First-principles data

Within B3LYP-D4/C-PCM with no outer waters, the neutral complex [Zr(H2PO2)(OH)3(H2O)2] in water (distorted octahedral, singlet, ligand bound by 1 O; ligand, in any protonation state: hypophosphite) is found to have a highest normal-mode frequency (harmonic) of 3841 cm-1.
the neutral complex [Zn(S2O3)(H2O)5] in water (octahedral, singlet, ligand bound by 1 S; ligand, in any protonation state: thiosulfate) was studied in B3LYP-D4/C-PCM with no outer waters, where its highest normal-mode frequency (harmonic) equals 3831 cm-1.
[In(OH)(H2O)5]2+ in water (singlet with an octahedral ligand arrangement) was studied in B3LYP-D4/C-PCM with no outer waters, where its highest normal-mode frequency (harmonic) equals 3802 cm-1.
Within B3LYP-D4/C-PCM with no outer waters, the neutral complex [Ti(C3H6NO2)(OH)3(H2O)] in water (distorted octahedral, singlet, ligand bound by 1 amine N and 1 carboxyl O; ligand, in any protonation state: L-alaninate) is found to have a highest normal-mode frequency (harmonic) of 3832 cm-1.
In(NH3)4(H2O)2³⁺ (aq) (singlet with an octahedral ligand arrangement) was studied in B3LYP-D4/C-PCM with no outer waters, where its highest normal-mode frequency (harmonic) equals 3810 cm-1.
Within B3LYP-D4/C-PCM with no outer waters, aqueous [ZnCl4]²⁻ (tetrahedral, singlet) is found to have a highest normal-mode frequency (harmonic) of 257 cm-1.
Within B3LYP-D4/C-PCM with no outer waters, C2H5O2(1−) (solvent: water) (singlet, protonated at alcohol O; ligand, in any protonation state: ethylene glycol) is found to have a highest normal-mode frequency (harmonic) of 3540 cm-1.
Within B3LYP-D4/C-PCM with no outer waters, aqueous [Zn(C6H5O3)(H2O)4]⁺ (octahedral, singlet, ligand bound by 1 carbonyl O and 1 phenolic O; ligand, in any protonation state: maltolate) is found to have a highest normal-mode frequency (harmonic) of 3830 cm-1.
the [VO2(OH)2]⁻ anion in water (tetrahedral coordination, spin singlet) was studied in B3LYP-D4/C-PCM with no outer waters, where its highest normal-mode frequency (harmonic) equals 3784 cm-1.
the [GeCl3(OH)2]⁻ anion in water (trig. bipyramidal, 2S + 1 = 1) was studied in B3LYP-D4/C-PCM with no outer waters, where its highest normal-mode frequency (harmonic) equals 3742 cm-1.
[Pt(OH)4]2- in aqueous media (square-planar configuration, multiplicity 1) was studied in B3LYP-D4/C-PCM with no outer waters, where its highest normal-mode frequency (harmonic) equals 3789 cm-1.
Within B3LYP-D4/C-PCM with no outer waters, [Pb(NH2OH)(H2O)5]2+ in water (distorted pentagonal pyramidal, singlet, ligand bound by 1 O on N, protonated at amine N; ligand, in any protonation state: hydroxylamine) is found to have a highest normal-mode frequency (harmonic) of 3842 cm-1.